DFT results

tetragonal zirconium monosulfide (I4<sub>1</sub>md, #109) was studied in r²SCAN+SOC, where its valence-band spin splitting equals 71 meV and its conduction band spin-splitting energy equals 43 meV. Within r2SCAN, tetragonal LaMgRhGe<sub>2</sub> (I-4m2, #119) is found to have an absorption cross section per unit volume of a small sphere in water from 400 to 700 nm of 17 μm²/μm³ and an absorption cross section per unit volume of a small sphere in water from 700 to 1350 nm of 6.5 μm²/μm³. Within r2SCAN, tetragonal Pd<sub>12</sub>Sn<sub>3</sub>Bi (P4/mmm, #123) is found to have an ω<sub>p</sub> of 2.57 eV, an rms band velocity at the Fermi level of 4.34 ×10⁵ m/s, a product of electrical resistivity ρ and carrier mean free path λ of 34.4 ×10⁻¹⁶ Ω m², a minimum plasma frequency of 2.25 eV, an ω<sub>p</sub>,max of 2.72 eV and a resistivity × MFP along the best axis of 30.6 ×10⁻¹⁶ Ω m². Within r2SCAN, Sr2CuAu3Sn4 (P-4m2) is found to have a DOS(E<sub>F</sub>) (with SOC) of 0.36 per eV per atom. A-type europia was studied in r2SCAN, where its nearest-neighbour Eu–O distance equals 2.26 Å. Sr6Te5 (C2/m) was studied in r²SCAN+rVV10, where its average Bader volume of Sr equals 23.4 Å^3 and its average Bader volume of Te equals 54.0 Å^3. K3BP2 (C2/c) was studied in r²SCAN+rVV10, where its average electron effective mass equals 0.69 m₀. tetragonal MgPd<sub>4</sub>Zn<sub>2</sub>Ge (P4/mmm, #123) was studied in r2SCAN, where its width of the hyperbolic region equals 0.00 eV and its mean interband ε″ (800–2500 nm) equals 24.